Computed values

compound, space group, functional, remark, E_form [eV per atom]
silver aluminium oxide, R3m, vdW-DF2, -, -1.94
MoCo₅Al₂, R3̄m, MACE-MPA-0 (machine-learned potential), -, -0.20
RnF₃, P2₁/c, rVV10, -, -1.00
Cu₂CdPbTe₄, I4̄2m, DFT (r2SCAN), -, -0.24
In₆GaP₇, R3, hybrid DFT (HSE06), -, -0.34
tetraiodomethane, Fdd2, PBEsol+D3, -, 0.13
PbHg3Te4, Cm, rMS-RPBEl, doubtful: it includes the strain energy of another functional's geometry, -0.17
LaPd₄Ag, F4̄3m, hybrid DFT (HSE06), -, -0.66
Pd₃IrTe₆, Cm, DFT-PBEsol, doubtful, -0.26
Hf₂WS₂Se₄, P3m1, PET-MAD-S 1.6 (machine-learned potential), doubtful: it includes the strain energy of another functional's geometry, -1.07
ZrAg₃, Pm3̄m, hybrid DFT (HSE06), doubtful: it includes the strain energy of another functional's geometry, 0.27
Al2TaC2, C2/c, r²SCAN+D3(BJ)-ATM, -, -0.04
TiRu₄Ge₃, I4/mmm, hybrid DFT (HSE06), -, -0.67
HfTaW₂Ge₂, P4mm, PET-OMAD-S (machine-learned potential), -, -0.27
LaHAt₂, R3m, r²SCAN+D3(BJ), -, -1.54
ordered ScZrSe₁.₅S₁.₅, Pm, DFT-PBEsol, -, -1.65
Ti3Nb2Ru3, Cmmm, DFT-PBEsol, -, -0.43
Co₂PdNi₆, C2/m, hybrid DFT (HSE06), doubtful: the cell isn't fully relaxed, -0.12
Ta2Co2Al, P4/mbm, TPSS, doubtful: it includes the strain energy of another functional's geometry, -0.28
In₇PAs₂Sb₄, R3m, PET-OMAD-S (machine-learned potential), -, -0.10
Mn₃FeHg₂Al₂, Fmmm, DFT-PBEsol, -, 0.10
Zr₂CoIn₈, P4/mmm, DFT (r2SCAN), -, -0.22
Sn₂HgSeTe₂, Imm2, r²SCAN+SOC, -, -0.22
CuNi₃Au₃In₃, P3m1, DFT-PBEsol, -, -0.08
Cu₃Ni₂AgIn₂, R3m, hybrid DFT (HSE06), -, 0.04
K₂PbTa₂O₇, I4/mmm, SevenNet-0 (machine-learned potential), -, -2.42
YLa₂O₄Cl, P4/mmm, DFT (r2SCAN), -, -3.61
Hf₄MgN₂S, P6̄m2, DFT (r2SCAN), -, -1.36
Sr₃CoNbO₇, Aea2, PBE+U, -, -2.85
CuInSn, F4̄3m, DFT (r2SCAN), -, -0.01
LaGaH₆, R3̄m, optB86b-vdW, -, -0.15
CrPt₄, I4/m, DFT (r2SCAN), not the ground state, -0.20